Calculated properties

Within PET-OMat-S (machine-learned potential), a Ni(Li) center in CoLi₆Cl₈ in I4/mmm (1 in 12) is found to have a substitution energy of 3.51 eV.